Relaxed structures from a DFT study of these cases:
- an O vacancy with added 2 H near the interface of Al2O3 on cation-terminated In0.5Ga0.5As(001)
- an O vacancy near the interface of Al2O3 on cation-terminated In0.5Ga0.5As(001)

They can include metastable forms and reference structures, such as a clean host or a free molecule. Learned potentials proposed many of the starting structures, and made any amorphous part.

A periodic cell (Al58As48Ga28H4In28O97), relaxed in r2SCAN:
263
Lattice="11.849 0 0 0 11.7451 0 0.4268 0.5867 31.418" pbc="T T T"
In 6.54 5.613 0.03
In 0.483 0.085 0.099
Ga 9.084 3.097 0.071
O 7.909 10.615 0.106
Ga 2.677 3.29 0.233
In 11.435 6.604 0.296
In 6.146 0.062 0.426
Ga 8.986 9.28 0.841
Ga 2.933 9.173 0.885
As 4.39 4.735 1.51
As 10.258 4.688 1.641
As 7.653 1.806 1.656
As 7.549 7.473 1.742
As 1.701 1.672 1.833
As 1.561 7.473 1.843
As 10.558 10.772 1.897
As 4.455 10.641 2.009
In 0.066 3.228 3.127
In 5.94 3.278 3.088
Ga 9.038 0.375 3.236
Ga 3.124 6.087 3.199
Ga 8.905 6.077 3.24
In 6.029 8.973 3.298
In 0.101 9.12 3.343
Ga 3.036 0.358 3.404
As 1.708 4.645 4.641
As 7.66 10.554 4.639
As 4.484 1.812 4.731
As 10.333 1.85 4.719
As 7.542 4.645 4.696
As 4.357 7.602 4.736
As 10.312 7.575 4.686
As 1.71 10.564 4.801
In 0.122 6.141 6.135
In 6.063 0.265 6.156
In 11.919 0.332 6.184
Ga 3.064 3.238 6.176
Ga 8.952 3.249 6.192
In 6.006 6.157 6.188
Ga 3.053 9.1 6.242
Ga 8.983 9.09 6.152
As 1.696 1.784 7.649
As 10.348 4.705 7.632
As 7.603 7.656 7.639
As 10.333 10.569 7.626
As 7.624 1.757 7.651
As 4.415 4.692 7.656
As 1.677 7.619 7.654
As 4.441 10.58 7.653
Ga 3.065 0.312 9.113
Ga 8.987 0.292 9.116
In 6.03 3.234 9.127
In 11.938 3.242 9.135
Ga 3.064 6.169 9.11
Ga 8.993 6.188 9.091
In 6.01 9.113 9.149
In 11.918 9.101 9.112
As 4.447 1.764 10.59
As 10.346 1.757 10.6
As 1.691 4.739 10.578
As 7.628 4.741 10.574
As 4.423 7.606 10.597
As 10.338 7.624 10.594
As 1.674 10.584 10.553
As 7.617 10.594 10.591
Ga 3.091 3.285 12.005
Ga 8.995 3.279 12.042
Ga 3.015 9.091 12.002
Ga 8.941 9.081 12.04
In 6.068 0.339 12.102
In 11.938 0.276 12.082
In 6.069 6.198 12.115
In 11.973 6.2 12.095
As 1.737 1.815 13.428
As 4.446 10.494 13.414
As 4.414 4.749 13.532
As 10.378 4.714 13.54
As 10.277 10.533 13.499
As 7.634 1.884 13.563
As 1.664 7.714 13.577
As 7.613 7.705 13.622
Ga 3.106 12.012 14.759
Ga 8.969 0.305 14.947
In 11.996 3.212 14.972
Ga 9.03 6.2 15.02
Ga 3.163 6.331 15.018
In 5.934 3.267 15.07
In 5.867 9.082 15.119
In 11.81 9.105 15.069
As 1.811 4.709 16.348
As 1.665 10.709 16.255
As 4.512 1.492 16.361
As 10.556 1.531 16.371
As 7.364 10.868 16.429
As 7.726 4.67 16.473
As 4.574 7.456 16.702
As 10.325 7.602 16.694
Ga 2.848 8.969 17.476
Ga 3.055 2.957 17.571
Ga 9.206 3.055 17.638
Ga 8.56 9.214 17.682
In 0.404 6.094 18.039
In 0.528 0.488 18.07
H 7.403 8.069 18.094
O 1.462 7.885 18.195
In 6.069 0.592 18.47
In 7.86 6.239 18.526
O 8.145 1.881 18.633
O 1.611 2.234 18.604
H 10.096 3.959 18.579
O 4.351 3.353 18.856
O 2.602 9.986 19.127
O 8.534 10.231 19.336
O 4.055 0.767 19.546
Al 4.845 4.859 19.637
O 3.488 5.899 19.608
H 9.145 6.369 19.677
Al 1.184 8.759 19.682
O 0.725 4.79 19.759
O 6.191 6.034 19.799
O 11.363 9.412 19.844
O 5.566 10.363 19.8
O 11.554 11.868 19.96
Al 1.195 3.122 20.051
Al 10.131 10.723 20.134
Al 3.839 10.834 20.091
Al 8.297 1.746 20.36
Al 4.349 2.284 20.494
O 6.558 1.405 20.567
O 11.916 7.212 20.554
Al 7.115 10.018 20.559
O 11.514 2.614 20.801
O 5.381 3.781 20.997
Al 3.171 6.808 20.986
O 2.353 8.325 20.99
O 9.456 0.585 21.111
O 2.708 3.124 21.099
Al 0.464 5.697 21.226
O 8.636 3.297 21.285
O 7.195 8.358 21.31
Al 6.238 6.835 21.386
Al 10.967 8.473 21.409
Al 11.434 0.937 21.625
O 9.574 9.728 21.57
O 3.139 10.694 21.816
Al 10.361 3.408 21.904
Al 6.918 3.811 21.88
O 2.104 5.744 22.045
O 4.591 6.954 22.021
O 7.267 11.127 21.963
O 4.428 1.24 22.071
O 10.983 5.032 22.215
Al 6.144 0.804 22.311
O 1.29 1.045 22.312
O 6.988 5.531 22.37
O 9.885 7.46 22.488
O 0.362 9.117 22.536
Al 2.184 9.283 22.492
Al 2.838 4.146 22.55
Al 8.484 8.576 22.624
Al 2.946 0.503 22.712
Al 9.052 11.301 22.762
O 6.727 2.487 22.998
O 10.937 11.477 22.988
O 10.964 2.342 23.198
O 4.181 4.716 23.53
Al 10.27 6.095 23.519
O 1.471 3.773 23.644
Al 3.806 6.568 23.737
O 2.908 8.123 23.669
O 8.844 1.017 23.837
Al 1.024 2.047 23.789
O 8.698 9.894 23.847
O 7.589 7.677 23.92
Al 11.841 10.261 23.859
Al 7.268 5.982 24.077
O 1.792 10.331 24.146
O 8.957 5.168 24.23
O 6.175 12.137 24.231
O 2.799 1.374 24.276
Al 7.343 1.688 24.417
O 11.746 6.401 24.469
O 5.259 6.725 24.74
Al 10.267 1.61 24.845
Al 1.125 5.134 24.782
Al 2.412 8.982 25.139
O 12.058 1.373 25.181
Al 4.979 4.699 25.194
O 6.762 4.69 25.162
O 2.669 5.843 25.202
Al 8.18 8.897 25.199
O 11.054 9.55 25.268
O 6.349 9.511 25.4
O 9.489 7.537 25.588
Al 8.523 4.078 25.676
Al 3.687 1.474 25.822
O 10.233 3.309 25.763
Al 11.409 7.781 25.763
Al 6.062 11.217 25.751
O 7.841 2.432 25.885
O 4.577 3.058 25.902
Al 5.399 8.117 25.892
O 9.733 12.196 26.229
O 1.01 4.286 26.329
O 1.266 8.273 26.251
O 3.741 8.698 26.25
O 4.557 11.798 26.426
Al 10.277 10.479 26.717
Al 0.728 1.008 26.801
O 8.593 9.658 26.769
O 4.515 5.353 26.905
Al 2.62 5.055 27.025
O 2.381 1.467 27.06
Al 11.39 3.621 27.096
O 11.144 6.525 27.076
Al 9.38 6.603 27.079
O 6.566 7.428 27.078
O 12.09 11.147 27.087
O 6.928 12.005 27.137
O 8.677 5.01 27.212
Al 8.433 1.243 27.302
Al 2.613 8.046 27.631
Al 4.849 3.641 27.696
O 11.535 2.011 27.846
O 1.922 6.399 27.985
Al 5.578 6.311 28.147
Al 7.622 8.788 28.085
O 3.1 3.759 28.19
O 10.838 9.388 28.205
Al 5.435 12.066 28.308
O 4.912 2.048 28.384
O 8.623 2.635 28.427
O 6.223 4.6 28.477
Al 12.113 6.151 28.474
O 8.862 7.412 28.496
O 4.16 7.517 28.463
O 6.056 9.668 28.46
Al 12.232 10.345 28.622
Al 3.079 1.902 28.708
Al 7.957 4.198 28.7
O 11.727 4.441 28.692
O 1.978 9.477 28.71
O 9.26 12.03 28.779
O 3.723 11.853 29.08
Al 10.648 1.277 29.234
Al 10.001 8.434 29.474
Al 5.197 8.535 29.464
O 8.453 9.475 29.541
O 6.215 7.099 29.746
O 11.443 7.144 29.697
O 11.782 11.679 29.746
Al 3.044 10.45 29.77
Al 8.097 11.145 29.769
O 6.535 12.007 29.791
O 1.712 2.065 29.874
Al 0.637 3.476 30.012
O 8.32 4.714 30.407
O 10.879 2.604 30.529
O 4.194 9.367 30.609
H 4.13 3.218 30.671
O 1.497 4.597 31.038
O 10.479 8.806 31.181
O 2.175 10.782 31.256

A periodic cell (Al58As48Ga28H4In28O97, charge +1, net moment 1 μB), relaxed in r2SCAN:
263
Lattice="11.849 0 0 0 11.7451 0 0.4268 0.5867 31.418" pbc="T T T"
In 6.549 5.63 0.03
In 0.48 0.093 0.104
Ga 9.096 3.116 0.099
O 7.917 10.614 0.124
Ga 2.684 3.299 0.237
In 11.443 6.616 0.302
In 6.158 0.068 0.447
Ga 2.936 9.173 0.889
Ga 9 9.287 0.859
As 4.404 4.74 1.5
As 7.666 1.811 1.664
As 10.273 4.702 1.652
As 7.562 7.475 1.742
As 1.712 1.672 1.83
As 1.573 7.469 1.842
As 10.571 10.78 1.905
As 4.459 10.641 2.009
In 0.08 3.228 3.113
In 5.948 3.282 3.073
Ga 9.049 0.378 3.232
Ga 3.139 6.082 3.185
Ga 8.913 6.079 3.236
In 6.035 8.972 3.281
In 0.116 9.12 3.331
Ga 3.044 0.359 3.395
As 1.725 4.639 4.623
As 7.673 10.546 4.617
As 4.496 1.812 4.712
As 10.347 1.853 4.707
As 7.552 4.642 4.683
As 4.371 7.599 4.719
As 10.326 7.575 4.667
As 1.724 10.562 4.789
In 6.077 0.259 6.113
Ga 3.077 3.231 6.147
In 0.137 6.136 6.097
Ga 8.999 9.085 6.12
In 11.931 0.33 6.155
Ga 8.964 3.248 6.167
In 6.019 6.156 6.161
Ga 3.07 9.094 6.213
As 7.635 1.744 7.612
As 1.713 1.775 7.62
As 4.425 4.69 7.622
As 10.368 4.703 7.599
As 1.691 7.61 7.617
As 7.628 7.646 7.609
As 4.464 10.575 7.615
As 10.345 10.563 7.593
Ga 3.087 0.3 9.061
Ga 9 0.285 9.066
In 6.043 3.225 9.065
In 11.952 3.234 9.087
Ga 3.069 6.158 9.062
Ga 9.019 6.18 9.052
In 6.038 9.108 9.094
In 11.934 9.092 9.056
As 10.36 1.744 10.544
As 4.455 1.768 10.537
As 1.696 4.735 10.539
As 7.657 4.71 10.514
As 4.446 7.595 10.53
As 1.697 10.565 10.493
As 7.636 10.584 10.548
As 10.37 7.62 10.558
Ga 3.086 3.269 11.945
Ga 3.043 9.069 11.916
In 11.963 0.265 11.996
In 6.089 0.353 12.021
Ga 9.016 3.255 11.983
In 6.082 6.166 12.01
Ga 8.982 9.088 11.981
In 11.984 6.185 12.061
As 4.418 10.535 13.312
As 1.714 1.818 13.373
As 10.341 10.527 13.443
As 7.67 1.852 13.505
As 4.465 4.701 13.457
As 10.388 4.681 13.5
As 7.658 7.639 13.508
As 1.733 7.685 13.529
Ga 3.082 0.284 14.694
In 5.971 9.148 14.848
Ga 9.036 0.308 14.885
Ga 3.147 6.184 14.916
In 5.996 3.247 15.004
In 12 3.198 14.951
Ga 9.022 6.137 14.961
In 11.855 9.057 14.983
As 1.589 10.773 16.197
As 4.491 1.502 16.269
As 7.437 10.774 16.26
As 10.494 1.637 16.411
As 1.845 4.666 16.351
As 7.649 4.717 16.467
As 4.486 7.688 16.466
As 10.43 7.475 16.573
Ga 8.849 9.183 17.359
Ga 2.746 9.106 17.479
Ga 3.072 2.904 17.59
Ga 9.171 3.175 17.765
In 6.52 6.68 17.794
In 0.456 0.515 18.094
In 0.485 6.064 18.058
O 1.496 7.885 18.188
H 7.696 8.132 18.206
In 6.011 0.574 18.334
H 8.91 11.404 18.343
O 1.611 2.222 18.614
H 10.068 4.144 18.619
O 9.378 10.604 18.639
O 8.237 1.891 18.735
O 4.346 3.307 18.899
O 2.42 10.073 19.119
O 4.068 0.724 19.646
O 3.465 5.944 19.571
Al 4.747 4.816 19.713
O 6.154 5.967 19.75
Al 1.196 8.741 19.69
O 0.733 4.768 19.756
O 11.462 9.446 19.925
Al 1.17 3.096 20.07
O 5.128 9.93 20.064
O 11.663 11.936 20.078
Al 3.635 10.832 20.166
Al 10.291 10.777 20.183
Al 8.307 1.783 20.461
O 11.901 7.18 20.508
Al 4.297 2.264 20.57
O 6.605 1.81 20.93
O 11.496 2.638 20.854
Al 3.168 6.816 20.995
O 2.349 8.335 21
O 9.382 0.507 21.12
O 2.654 3.099 21.122
Al 6.441 9.88 21.092
O 5.169 3.853 21.15
Al 0.476 5.681 21.226
O 8.678 3.295 21.401
Al 6.21 6.695 21.387
O 7.085 8.284 21.402
Al 10.96 8.45 21.38
O 9.46 9.646 21.37
Al 11.474 0.99 21.729
Al 6.833 3.639 21.871
O 3.004 10.714 21.876
Al 10.366 3.434 21.985
O 2.113 5.732 22.029
O 4.58 6.907 22.032
O 7.032 11.187 22.033
O 4.363 1.249 22.166
O 11.025 5.045 22.256
O 6.985 5.425 22.348
O 1.286 1.078 22.427
Al 6.072 0.964 22.511
O 9.892 7.432 22.453
Al 2.121 9.262 22.524
Al 2.863 4.14 22.564
Al 8.499 8.528 22.575
O 0.308 9.062 22.581
Al 2.902 0.48 22.829
Al 9.014 11.335 22.763
O 10.895 11.429 22.952
O 10.958 2.312 23.236
O 6.621 2.614 23.276
Al 10.296 6.112 23.547
O 4.155 4.72 23.607
O 1.488 3.792 23.679
O 2.897 8.125 23.678
Al 3.791 6.562 23.791
O 8.679 9.873 23.758
O 8.799 1.029 23.867
Al 1.061 2.078 23.894
O 7.629 7.633 23.902
Al 11.804 10.245 23.878
Al 7.32 5.928 24.034
O 8.998 5.145 24.225
O 1.752 10.325 24.165
O 6.154 12.167 24.343
O 2.801 1.365 24.381
O 11.763 6.426 24.491
Al 7.331 1.709 24.567
Al 1.133 5.154 24.818
O 5.254 6.739 24.756
Al 10.259 1.624 24.892
O 12.049 1.374 25.232
Al 5.028 4.691 25.223
O 6.809 4.737 25.221
O 2.653 5.893 25.248
Al 8.194 8.882 25.17
Al 2.408 8.986 25.156
O 11.02 9.559 25.29
O 6.359 9.503 25.376
O 9.502 7.525 25.58
Al 8.551 4.101 25.705
O 10.255 3.322 25.775
Al 11.417 7.794 25.788
Al 6.067 11.19 25.83
Al 3.717 1.473 25.908
O 4.628 3.048 25.944
Al 5.402 8.116 25.902
O 7.875 2.464 26.001
O 9.721 12.203 26.248
O 1.262 8.298 26.275
O 3.745 8.719 26.256
O 1.024 4.29 26.356
O 4.564 11.776 26.51
O 8.587 9.656 26.745
Al 10.27 10.491 26.749
Al 0.734 1.014 26.854
O 4.534 5.353 26.921
O 2.388 1.475 27.119
Al 11.399 3.633 27.124
Al 2.637 5.074 27.056
O 11.155 6.539 27.092
Al 9.393 6.609 27.091
O 6.576 7.441 27.088
O 12.081 11.152 27.109
O 8.728 5.002 27.25
O 6.943 12.019 27.176
Al 8.451 1.246 27.365
Al 2.615 8.064 27.647
Al 4.872 3.647 27.729
O 11.531 2.026 27.875
O 1.928 6.416 28.01
Al 7.621 8.792 28.079
O 3.121 3.776 28.218
Al 5.6 6.316 28.156
O 10.827 9.401 28.226
O 4.923 2.054 28.418
O 6.05 9.688 28.445
Al 5.431 12.064 28.35
O 8.715 2.629 28.517
O 6.261 4.601 28.487
Al 12.12 6.164 28.493
O 8.864 7.421 28.496
O 4.17 7.528 28.459
Al 7.997 4.196 28.733
O 11.734 4.456 28.716
O 1.971 9.495 28.724
Al 12.218 10.363 28.653
Al 3.091 1.924 28.762
O 9.264 12.007 28.793
O 3.725 11.876 29.139
Al 10.608 1.324 29.26
Al 9.995 8.437 29.488
Al 5.2 8.551 29.46
O 8.437 9.469 29.547
O 6.223 7.116 29.747
O 11.436 7.153 29.709
Al 3.036 10.459 29.788
Al 8.097 11.137 29.792
O 11.764 11.713 29.759
O 6.542 12.007 29.818
O 1.714 2.089 29.907
Al 0.637 3.496 30.043
O 8.335 4.733 30.433
O 10.887 2.628 30.569
O 4.197 9.375 30.61
H 4.133 3.22 30.673
O 1.505 4.622 31.058
O 10.484 8.819 31.188
O 2.159 10.773 31.273

A periodic cell (Al58As48Ga28H4In28O97, charge +2), relaxed in r2SCAN:
263
Lattice="11.849 0 0 0 11.7451 0 0.4268 0.5867 31.418" pbc="T T T"
In 6.552 5.637 0.033
In 0.492 0.1 0.107
Ga 9.091 3.12 0.086
O 7.922 10.63 0.135
Ga 2.686 3.307 0.235
In 11.453 6.618 0.305
In 6.158 0.077 0.453
Ga 2.94 9.179 0.892
Ga 9.005 9.295 0.857
As 4.41 4.744 1.505
As 10.277 4.702 1.647
As 7.672 1.818 1.667
As 7.571 7.481 1.746
As 1.724 1.679 1.835
As 1.581 7.472 1.848
As 10.579 10.786 1.907
As 4.466 10.643 2.014
In 0.086 3.235 3.111
In 5.958 3.287 3.075
Ga 9.059 0.386 3.232
Ga 3.149 6.087 3.189
Ga 8.924 6.08 3.233
In 6.046 8.977 3.285
In 0.125 9.125 3.331
Ga 3.056 0.363 3.399
As 1.737 4.64 4.629
As 7.686 10.551 4.626
As 4.511 1.814 4.719
As 10.36 1.857 4.713
As 7.566 4.642 4.689
As 4.384 7.602 4.728
As 10.341 7.574 4.671
As 1.737 10.561 4.795
In 6.094 0.265 6.123
Ga 3.091 3.232 6.15
In 0.154 6.139 6.101
Ga 9.015 9.085 6.119
In 0.095 0.33 6.154
Ga 8.977 3.25 6.172
In 6.034 6.157 6.161
Ga 3.083 9.094 6.218
As 7.655 1.747 7.632
As 1.73 1.769 7.626
As 4.443 4.689 7.63
As 10.386 4.704 7.609
As 1.709 7.609 7.634
As 7.648 7.642 7.613
As 4.478 10.575 7.628
As 10.365 10.559 7.6
Ga 3.101 0.297 9.068
Ga 9.024 0.276 9.069
In 6.061 3.233 9.076
In 11.969 3.227 9.084
Ga 3.09 6.152 9.07
Ga 9.039 6.183 9.054
In 6.058 9.103 9.089
In 11.954 9.094 9.066
As 4.473 1.765 10.547
As 1.715 4.72 10.547
As 7.683 4.718 10.533
As 4.476 7.59 10.543
As 1.716 10.563 10.521
As 10.396 1.724 10.559
As 10.384 7.624 10.575
As 7.656 10.575 10.557
Ga 3.076 9.064 11.921
In 6.105 0.342 12.016
In 11.994 0.26 12.038
Ga 9.042 3.235 11.967
Ga 3.101 3.255 11.951
In 6.119 6.183 12.029
Ga 8.999 9.093 11.993
In 12.003 6.178 12.05
As 4.447 10.531 13.34
As 1.764 1.801 13.429
As 4.504 4.683 13.447
As 7.696 1.836 13.504
As 10.418 4.649 13.487
As 1.757 7.676 13.521
As 10.345 10.522 13.492
As 7.678 7.672 13.563
Ga 3.121 11.996 14.757
Ga 9.105 0.364 14.909
Ga 9.016 6.075 14.915
Ga 3.191 6.182 14.877
In 6.015 9.206 14.914
In 5.99 3.19 14.991
In 12.018 3.185 14.975
In 11.9 9.054 14.985
As 1.599 10.763 16.246
As 1.965 4.603 16.311
As 7.341 11.027 16.332
As 4.557 1.456 16.363
As 7.65 4.668 16.427
As 10.506 1.653 16.474
As 10.64 7.207 16.451
As 4.472 7.713 16.459
H 9.806 8.177 17.323
Ga 2.762 9.117 17.546
Ga 3.122 2.873 17.642
In 6.416 6.542 17.726
Ga 9.096 3.143 17.782
Ga 8.205 9.515 17.843
In 0.729 5.996 18.049
In 0.479 0.527 18.135
O 1.474 7.921 18.232
H 7.642 8.012 18.182
In 6.013 0.708 18.556
O 1.615 2.255 18.643
O 8.053 1.89 18.703
H 9.927 4.043 18.753
O 4.398 3.342 18.915
O 2.533 10.068 19.171
O 8.414 10.389 19.448
O 4.017 0.812 19.599
O 3.459 5.921 19.594
Al 1.098 8.746 19.739
O 0.731 4.805 19.799
Al 4.789 4.838 19.759
O 6.149 6.046 19.756
O 11.275 9.432 19.834
O 5.522 10.399 19.819
O 11.539 11.896 20.033
Al 1.2 3.129 20.108
Al 3.794 10.88 20.142
Al 10.097 10.788 20.213
Al 8.237 1.769 20.445
O 6.485 1.45 20.649
Al 4.36 2.283 20.605
O 11.906 7.259 20.581
Al 7.025 10.088 20.68
O 11.501 2.65 20.83
Al 3.149 6.828 21.001
O 2.346 8.352 20.986
O 2.717 3.16 21.134
O 5.355 3.813 21.101
O 9.415 0.618 21.159
O 8.608 3.317 21.342
Al 0.436 5.733 21.262
O 7.163 8.402 21.329
Al 6.237 6.861 21.366
Al 10.924 8.511 21.44
O 9.536 9.759 21.598
Al 11.422 0.99 21.705
O 3.123 10.711 21.845
Al 10.342 3.441 21.945
Al 6.912 3.85 21.962
O 2.088 5.765 22.048
O 4.585 6.952 22.003
O 7.215 11.182 22.053
O 4.388 1.241 22.153
O 10.952 5.072 22.234
Al 6.1 0.846 22.434
O 1.285 1.08 22.36
O 6.984 5.584 22.37
O 9.856 7.484 22.49
O 0.347 9.164 22.528
Al 2.171 9.298 22.503
Al 2.819 4.176 22.596
Al 8.464 8.608 22.661
Al 2.91 0.484 22.802
Al 9.031 11.346 22.834
O 10.914 11.501 23.018
O 6.702 2.522 23.071
O 10.953 2.353 23.213
O 4.173 4.74 23.557
Al 10.241 6.14 23.562
O 1.451 3.808 23.672
O 2.906 8.144 23.668
Al 1.033 2.08 23.848
Al 3.806 6.591 23.773
O 8.823 1.065 23.886
O 7.585 7.713 23.945
O 8.69 9.924 23.88
Al 11.836 10.292 23.882
Al 7.215 6.03 24.105
O 1.798 10.362 24.14
O 8.926 5.199 24.24
O 2.78 1.391 24.34
O 6.154 12.181 24.303
Al 7.327 1.728 24.499
O 11.741 6.439 24.475
O 5.283 6.759 24.736
Al 1.114 5.176 24.817
Al 10.257 1.647 24.894
Al 2.419 9.008 25.147
O 12.046 1.403 25.217
Al 4.972 4.684 25.218
O 6.747 4.697 25.16
O 2.666 5.883 25.21
Al 8.179 8.922 25.235
O 11.053 9.577 25.284
O 6.354 9.538 25.422
O 9.496 7.555 25.591
Al 8.519 4.116 25.695
O 10.236 3.35 25.772
Al 11.413 7.814 25.786
Al 6.056 11.231 25.811
Al 3.684 1.48 25.882
O 4.581 3.057 25.929
Al 5.408 8.143 25.915
O 7.842 2.475 25.951
O 3.747 8.72 26.249
O 1.271 8.303 26.255
O 9.726 12.223 26.258
O 1.015 4.315 26.353
O 4.545 11.798 26.477
Al 10.279 10.508 26.749
Al 0.723 1.035 26.841
O 8.599 9.678 26.796
O 4.519 5.366 26.907
O 2.375 1.489 27.107
Al 11.387 3.652 27.122
Al 2.625 5.077 27.057
O 11.152 6.548 27.086
Al 9.386 6.627 27.095
O 6.584 7.441 27.08
O 12.086 11.169 27.102
O 8.678 5.036 27.229
O 6.927 12.039 27.172
Al 8.437 1.265 27.351
Al 2.619 8.074 27.642
Al 4.856 3.658 27.725
O 11.525 2.042 27.867
O 1.926 6.429 27.997
Al 7.633 8.803 28.115
O 3.11 3.785 28.217
Al 5.594 6.328 28.153
O 10.844 9.408 28.222
O 4.915 2.067 28.412
Al 5.436 12.086 28.353
O 8.667 2.659 28.474
O 6.235 4.616 28.485
Al 12.119 6.177 28.488
O 8.873 7.432 28.512
O 4.174 7.537 28.455
O 6.063 9.684 28.468
Al 12.234 10.371 28.642
Al 7.971 4.218 28.723
O 11.731 4.47 28.713
O 1.984 9.503 28.714
Al 3.084 1.927 28.752
O 9.26 12.041 28.802
O 3.727 11.881 29.126
Al 10.633 1.315 29.259
Al 10.013 8.452 29.495
Al 5.202 8.552 29.471
O 8.459 9.487 29.571
O 6.227 7.119 29.747
O 11.45 7.168 29.71
Al 3.045 10.466 29.787
Al 8.105 11.156 29.801
O 11.781 11.713 29.756
O 6.544 12.019 29.821
O 1.71 2.095 29.902
Al 0.636 3.505 30.039
O 8.326 4.74 30.426
O 10.883 2.633 30.556
O 4.196 9.377 30.615
H 4.135 3.232 30.67
O 1.505 4.626 31.059
O 10.5 8.827 31.198
O 2.169 10.782 31.272
